Simulation summary

reaction Al(acac)(CH3)* → Al(acac)* + CH3* on Pt(111), acac: acetylacetonate; rev-vdW-DF2 (remark: this method missed its lab check); transition-state energy relative to the adsorbed reactant: 0.11 eV
gas-phase ligand exchange Ni(acac)2 + Al(CH3)2Cl → Ni(acac)Cl + Al(acac)(CH3)2, acac: acetylacetonate; transition-state theory with Eckart tunneling on ωB97M-V//ωB97X-D3(BJ) (remark: not checked against measurements; in ωB97M-V at 300 °C it's limited by collisions, so only an upper bound; a ground state's spin is unsure; overstated, as the saddle lies below the reactants); log10 per-collision reaction probability (HPL, 100 °C): 0.0; log10 per-collision reaction probability (HPL, 200 °C): 0.0; log10 per-collision reaction probability (HPL, 300 °C): -0.3; log10 per-collision reaction probability (HPL, 400 °C): -1.1
the reaction CO* → C* + O* on Al-terminated γ-TiAl(110) precovered with 13.9 N per nm², 1.37 nm² cell; r2SCAN+rVV10//rev-vdW-DF2 (remark: not checked against measurements; the surface itself rearranges; the layer rearranges into a higher form than its reference, and a lower one may exist; the layer rearranges into a lower form than its reference; an adsorbed state may be short-lived; the layer has a lower arrangement that the search missed; may include a further rebuilding of the surface; the slab's lower magnetic state isn't used); energy of reaction with all species adsorbed separately: -2.08 eV
gas-phase ligand exchange MoHCp(CO)3 + AlCl3 → MoCpCl(CO)3 + AlHCl2; ωB97X-D3(BJ); reacting Mo-H bond length in reactant 1: 1.70 angstrom; Mo-H Mayer BO (reacting bond, reactant 1): 0.72; first reactant's Hirshfeld charge on molybdenum: 0.30 e; R_Al–Cl (reacting bond in reactant 2): 2.07 angstrom; Mayer bond order (MBO) of the reactive Al–Cl bond in the second reactant: 1.27; Al Hirshfeld charge (reactant 2): 0.54 e
HfSiO4 [I41/amd], Si–Ti defect pair (Si_Hf–Ti_Hf), charge 0, atom: Si with 5 O at 1.72 to 1.91 Å and 1 Si at 2.55 Å, part of the defect; r²SCAN; net Bader charge on Si in the ground state: 3.19 e; Si Bader charge variation ΔQ with respect to the perfect lattice: 0.00 e
a free-standing (-111) film of 6 cation layers cut from monoclinic (P21/c) ZrO2, 2×1 cell, bare, doped with 2 Al for Zr and 1 O vacancy per 89 Å² cell, dopants in the middle layers; r2SCAN+rVV10 (remark: not checked against measurements); average change in bond vectors upon doping, cation layer 1 counted inward from the surface, mean over both sides: 0.04 angstrom; average change in bond vectors upon doping, cation layer 2 counted inward from the surface, mean over both sides: 0.07 angstrom; average change in bond vectors upon doping, cation layer 3 counted inward from the surface, mean over both sides: 0.20 angstrom
Si0.5Ge0.5(100)-(2×1), with one F on each dimer atom, etch step (*Si)GeF3 + *Ge-F → *Si + *Ge + GeF4(g) (GeF4 leaving, with a neighbour's F; once the site has reacted with 2 F2), at the Ge that starts bonded to F at 1.70, F at 1.76, F at 1.76, F at 2.27 and Si at 2.37 Å, whose 2.37 Å bond breaks, 1.22 nm² cell; RPBE//r2SCAN+rVV10 (remark: not checked against measurements; may include the relief of strain in an etched pit; one random arrangement of the alloy); ΔE_rxn to the adsorbed (pre-desorption) products: 0.37 eV
N vacancy near the interface of a SiO2 layer on top of Si3N4, 1.1 Å deep in a-SiO2, measured from interface 1; HISS (remark: one site in one model; the defect moves or rebonds away from this site; its rebonding leaves an atom further out short of a bond; the same calculation in HSE06 missed its lab check); (+1/0) charge transition level above the VBM of amorphous Si3N4: 2.48 eV; (0/-1) charge transition level above the VBM of amorphous Si3N4: 3.63 eV
HCOOH on the bare GaN(10-10) surface, coverage 1.01 × 10¹⁴ cm⁻², molecular state; rev-vdW-DF2//r2SCAN+rVV10 (remark: not checked against measurements; at best metastable, as a reacted form is lower in r2SCAN+rVV10); energy of adsorption, negative when adsorption is favorable: -1.52 eV
gaseous NiCp(NO); ωB97X-D3(BJ) (remark: spin-contaminated); electric dipole moment: 1.14 D
α-cristobalite SiO2(101) at a hydroxyl coverage of 4.9 nm⁻² (one OH per silanol Si), reaction Ge-O-H* + ZnEt2 → Ge-O-ZnEt* + C2H6 (next cycle's ligand exchange; following O-H* + GeCl4 → O-GeCl3* + HCl and then O-GeCl3* + H2O → O-GeCl2(OH)* + HCl and then O-GeCl2(OH)* + H2O → O-GeCl(OH)2* + HCl and then O-GeCl(OH)2* + H2O → O-Ge(OH)3* + HCl; the grafted Ge is bonded to one O of the surface), lateral cell size 1.63 nm²; transition-state theory on RPBE//r2SCAN+rVV10 (remark: r2SCAN+rVV10 missed its lab check on barriers); common logarithm of the reaction rate in s⁻¹ per open site under 1 Torr of reactant gas at 100 °C: -14.7; common logarithm of the reaction rate in s⁻¹ per open site under 1 Torr of reactant gas at 200 °C: -11.5; common logarithm of the reaction rate in s⁻¹ per open site under 1 Torr of reactant gas at 300 °C: -9.4; common logarithm of the reaction rate in s⁻¹ per open site under 1 Torr of reactant gas at 400 °C: -7.9
V_O near the nitrided SiO2/polar-face 4H-SiC interface, 5.6 Å into the amorphous SiO2 from interface 1, the Si face, (0001), of 4H-SiC against nitrided SiO2, total charge +1, reaction: Si-H-Si → Si-Si + H on a nearby anion; HISS (remark: one path at one site in one model; not checked against measurements); activation barrier in the forward direction: 2.78 eV; back-reaction barrier, Eb,rev: 2.16 eV; ΔE = E_final − E_initial: 0.62 eV